Computed values

formula  symmetry  system  method  result
Sc2NiAg  Fm-3m  -  DFT (LDA)  density of states within about 0.2 eV of the Fermi energy 0.769 states/eV per atom; mean carrier speed at the Fermi energy 4.633 10⁵ m/s
rock-salt InN  Fm-3m  -2.4% biaxial strain in the (110) plane  optB88-vdW  density of states within about 0.2 eV of the Fermi energy 0.058 states/eV per atom; strain energy per atom 16.30 meV per atom; mean in-plane normal stress in the tension-positive convention -8.486 GPa
Cd4Pt2InAl  P-6m2  on the lattice of Mg4Pt2InAl  DFT (LDA)  density of states within about 0.2 eV of the Fermi energy 0.228 states/eV per atom
tetragonal ScPt₅Si  P4/mmm, #123  -  rSCAN  density of states within about 0.2 eV of the Fermi energy 0.298 states/eV per atom